uncoated TiN(100) substrate, ordered monolayer of the alcohol C8H18O (R-OH → RO* + ½ H2, R = octyl)
functional: r²SCAN+rVV10 on rev-vdW-DF2 geometries
remark: this kind of calculation missed its lab check
grafting density giving the lowest per-molecule energy (of 3.2, 3.74 and 4.48): 3.74 molecules/nm²

uncoated AlN(10-10) substrate, ordered monolayer of the amine C18H39N (R-NH2 → RNH2*, R = octadecyl)
functional: BEEF-vdW on rev-vdW-DF2 geometries
remark: this kind of calculation missed its lab check; at one density or more, protons moved, so the layer isn't quite the equation's product
grafting density giving the lowest per-molecule energy (of 2.59, 3.24 and 4.32): 2.59 molecules/nm²

bare wurtzite ZnO(10-10), ordered monolayer of the carboxylic acid C7HF5O2 (R-COOH → RCOO* + H*, R = pentafluorophenyl, H* on a surface anion)
functional: rev-vdW-DF2
remark: this kind of calculation missed its lab check
grafting density giving the lowest per-molecule energy (of 2.39, 2.98 and 3.98): 2.98 molecules/nm²

bare monoclinic ZrO2(-111), ordered monolayer of the carboxylic acid C7HF5O2 (R-COOH → RCOO* + H*, R = pentafluorophenyl, H* on a surface anion)
functional: rev-vdW-DF2
remark: this kind of calculation missed its lab check
preferred areal density based on per-molecule energy (2.25 versus 3.38): 2.25 molecules/nm²

bare Ni(111), ordered monolayer of the carboxylic acid C3H6O2 (R-COOH → RCOO* + ½ H2, R = ethyl)
functional: optB88-vdW on rev-vdW-DF2 geometries
remark: this kind of calculation missed its lab check
grafting density giving the lowest per-molecule energy (of 3.85, 4.81 and 5.5): 4.81 molecules/nm²

bare W(110), ordered monolayer of the carboxylic acid C9H18O2 (R-COOH → RCOO* + ½ H2, R = octyl)
functional: BEEF-vdW on rev-vdW-DF2 geometries
remark: this kind of calculation missed its lab check; at one density or more, a carboxylate has bent over, and binds through its carbon too
grafting density giving the lowest per-molecule energy (of 3.54, 4.04 and 4.72): 3.54 molecules/nm²

bare Ta(110), ordered monolayer of the sulfonic acid C18H38O3S (R-SO3H → RSO3* + ½ H2, R = octadecyl)
functional: BEEF-vdW on rev-vdW-DF2 geometries
remark: this kind of calculation missed its lab check
grafting density giving the lowest per-molecule energy (of 3.72, 4.35 and 5.21): 3.72 molecules/nm²

uncoated NiAl(110) substrate, ordered monolayer of the phosphonic acid C12H27O3P (R-PO(OH)2 → RPO3H* + ½ H2, R = dodecyl)
functional: rev-vdW-DF2
remark: this kind of calculation missed its lab check
preferred areal density based on per-molecule energy (3.46 versus 4.33): 4.33 molecules/nm²

bare (111)-oriented iridium surface, ordered monolayer of the thiol C11H25NS (R-SH → RS* + ½ H2, R = 11-aminoundecyl)
functional: rev-vdW-DF2
remark: this kind of calculation missed its lab check
grafting density giving the lowest per-molecule energy (of 3.93, 4.49 and 5.24): 3.93 molecules/nm²

uncoated RuO2(110) substrate, ordered monolayer of the phosphonic acid C12H27O3P (R-PO(OH)2 → RPO3H* + H*, R = dodecyl, H* on a surface anion)
functional: r²SCAN+rVV10 on rev-vdW-DF2 geometries
remark: this kind of calculation missed its lab check; r2SCAN+rVV10's magnetism here may be an artefact; at one density or more, not every molecule is bonded to the surface; at one density or more, protons moved, so the layer isn't quite the equation's product; at one density or more, without spin, though the layer may be magnetic; at one density or more, a proton has passed between the heads, so the equation gives their average form
grafting density giving the lowest per-molecule energy (of 2.55, 3.4 and 5.1): 2.55 molecules/nm²

bare (111)-oriented platinum surface, ordered monolayer of the carboxylic acid C7H5F9O2 (R-COOH → RCOO* + ½ H2, R = 1H,1H,2H,2H-perfluorohexyl)
functional: BEEF-vdW on rev-vdW-DF2 geometries
remark: this kind of calculation missed its lab check
grafting density giving the lowest per-molecule energy (of 2.5, 3 and 3.75): 3.00 molecules/nm²

bare Rh(111), ordered monolayer of the carboxylic acid C9H18O2 (R-COOH → RCOO* + ½ H2, R = octyl)
functional: rev-vdW-DF2
remark: this kind of calculation missed its lab check
grafting density giving the lowest per-molecule energy (of 4.02, 4.6 and 5.36): 4.02 molecules/nm²

bare Re(0001), ordered monolayer of the thiol C8H18S (R-SH → RS* + ½ H2, R = octyl)
functional: BEEF-vdW on rev-vdW-DF2 geometries
remark: this kind of calculation missed its lab check
grafting density giving the lowest per-molecule energy (of 3.81, 4.36 and 5.08): 3.81 molecules/nm²

bare α-Al2O3(1-102), ordered monolayer of the carboxylic acid C19H38O2 (R-COOH → RCOO* + H*, R = octadecyl, H* on a surface anion)
functional: BEEF-vdW on rev-vdW-DF2 geometries
remark: this kind of calculation missed its lab check
preferred areal density based on per-molecule energy (2.74 versus 4.11): 4.11 molecules/nm²

pristine (010) surface of β-Ga2O3, ordered monolayer of the carboxylic acid C19H38O2 (R-COOH → RCOO* + H*, R = octadecyl, H* on a surface anion)
functional: rev-vdW-DF2
remark: this kind of calculation missed its lab check
grafting density giving the lowest per-molecule energy (of 1.46, 2.91 and 4.37): 1.46 molecules/nm²

bare (100)-oriented copper surface, ordered monolayer of the sulfonic acid C4H10O3S (R-SO3H → RSO3* + ½ H2, R = butyl)
functional: r²SCAN+rVV10 on rev-vdW-DF2 geometries
remark: this kind of calculation missed its lab check
grafting density giving the lowest per-molecule energy (of 3.94, 4.51 and 5.26): 4.51 molecules/nm²

clean rutile SnO2(110) slab, ordered monolayer of the thiol C6HF5S (R-SH → RS* + H*, R = pentafluorophenyl, H* on a surface anion)
functional: r²SCAN+rVV10 on rev-vdW-DF2 geometries
remark: this kind of calculation missed its lab check; sensitive to the slab's thickness
grafting density giving the lowest per-molecule energy (of 1.86, 2.33 and 3.11): 1.86 molecules/nm²

bare (110)-oriented molybdenum surface, ordered monolayer of the phosphonic acid C6H2F5O3P (R-PO(OH)2 → RPO3H* + ½ H2, R = pentafluorophenyl)
functional: r²SCAN+rVV10 on rev-vdW-DF2 geometries
remark: this kind of calculation missed its lab check
grafting density giving the lowest per-molecule energy (of 2.86, 3.58 and 4.09): 4.09 molecules/nm²

bare (111)-oriented aluminum surface, ordered monolayer of the thiol C18H38S (R-SH → RS* + ½ H2, R = octadecyl)
functional: r²SCAN+rVV10 on rev-vdW-DF2 geometries
remark: this kind of calculation missed its lab check
grafting density giving the lowest per-molecule energy (of 3.63, 4.15 and 4.84): 3.63 molecules/nm²

uncoated RuAl(110) substrate, ordered monolayer of the carboxylic acid C19H38O2 (R-COOH → RCOO* + ½ H2, R = octadecyl)
functional: BEEF-vdW on rev-vdW-DF2 geometries
remark: this kind of calculation missed its lab check; r2SCAN+rVV10's magnetism here may be an artefact
grafting density giving the lowest per-molecule energy (of 3.19, 3.99 and 5.32): 3.99 molecules/nm²

bare (0001)-oriented titanium surface, ordered monolayer of the carboxylic acid C7H6O2 (R-COOH → RCOO* + ½ H2, R = phenyl)
functional: optB88-vdW on rev-vdW-DF2 geometries
remark: this kind of calculation missed its lab check; r2SCAN+rVV10's magnetism here may be an artefact; at one density or more, a carboxylate has bent over, and binds through its carbon too; at one density or more, without spin, though the layer may be magnetic
grafting density giving the lowest per-molecule energy (of 3.37, 3.85 and 4.49): 4.49 molecules/nm²